DFT results

β-NiAs₂ / GGA-PBE / E_form -0.23 eV atom⁻¹
ScGeSbTe4 in R3m / r²SCAN+rVV10 (remark: doubtful: it includes the strain energy of another functional's geometry) / E_form -0.34 eV atom⁻¹
RuMoN₂ in #194 / optB88-vdW (remark: doubtful: it includes the strain energy of another functional's geometry) / E_form -0.13 eV atom⁻¹
MgZn3O4 in P3m1 / DFT-LDA / E_form -2.04 eV atom⁻¹
Ta₂HfGe₂Si₄ in #21 / GGA-PBEsol / E_form -0.52 eV atom⁻¹
FeMnGe₂ in #4 / GGA-PBE (remark: doubtful: it includes the strain energy of another functional's geometry) / E_form -0.10 eV atom⁻¹
ordered Ga₀.₂Al₀.₈P₀.₆As₀.₄ in #44 / revPBE (remark: doubtful: it includes the strain energy of another functional's geometry) / E_form -0.53 eV atom⁻¹
Mo₂WS₃Se₃ in #8, 2D sheet, layer count 1 / rev-vdW-DF2 (remark: doubtful: it includes the strain energy of another functional's geometry) / E_form -0.75 eV atom⁻¹